r²SCAN gives an O atom (bonded to 1 In and 2 Ga; 3.44 Å from the defect) at an O vacancy holding two H (charge +2; as one H on metal and a hydroxyl; the missing O was bonded to 2 In and 2 Zn; nearest metals Zn at 1.7 Å, Zn at 1.9 Å, In at 2.9 Å, In at 3.4 Å and Ga at 3.5 Å) in amorphous InGaZnO4 cooled from the melt at 270 K/ps (remark: such values missed their lab check; a learned potential made the glass; includes a lasting rearrangement of the glass) a ¹⁷O quadrupole coupling constant (C_Q) of 4.40 MHz and a quadrupolar asymmetry of 0.22.